DFT results

We ran r2SCAN on tetragonal Cd4 Mg1 Sc3 (I4/mmm, No. 139) and found that its surface energy for the energetically favored orientation and termination is 0.98 J m-2 and its work function Φ for the most stable facet and termination is 3.99 eV.

We ran band alignment in G0W0 (on r²SCAN's bands) on the (010) surface of warwickite MgGaO(BO$_3$) and found that its G0W0 ionization potential is 7.81 eV and its EA (G0W0) is 1.21 eV.

We ran the study of a defect (r²SCAN, against HSE06's band edges) on interstitial Cu in PdSe (P42/mbc) and found that its defect formation energy at mid-gap under the most favorable growth conditions is 0.04 eV and its interstitial formation energy at mid-gap (elemental reference) is 0.02 eV.

We ran r2SCAN on tetragonal Be1 Cd1 Se2 (I-42d, No. 122) and found that its magnetic moment per atom is 0.00 Bohr magnetons per atom.

We ran r²SCAN, with faces that a learned potential relaxed and DFT didn't on monoclinic Ba3 O13 V4 (C2/c, No. 15) (face: (3 1 1)) and found that its nanoparticle formation energy ΔE$_f$ at a size of 5 nm, using slab models relaxed only with a machine-learned interatomic potential is -2.872 eV/atom.

When tetragonal Nb4 Si1 Zn1 (P4/mcc, No. 124) is calculated with r2SCAN, the magnetic moment per atom is 0.00 Bohr magnetons per atom.

We ran r2SCAN on rhombohedral Cu4 Mg1 Sc3 (R-3m, No. 166) and found that its calculated VBM–CBM gap is 0.00 eV.

When tetragonal Ho5 In4 Zn1 (P4/mmm, No. 123) is calculated with r2SCAN, the modulus of rigidity (G) is 34 GPa and the tensile modulus is 86 GPa.